Simulation summary

crystal	space group	case	theory	mean density of states in a window of roughly ±0.4 eV centred on E_F [states/eV per atom]
monoclinic In3AuPt	P2/m, monoclinic	1/1 superlattice	v2-sregTM	0.309